Calculated properties

Q: What does r2SCAN give for diamond-cubic germanium in Fd3̄m?
A: The computed band gap is 0.37 eV.

Task: estimate the rVV10 result for CdHg₄ZnSe₆ in Cm.
Answer: computed band gap 0.00 eV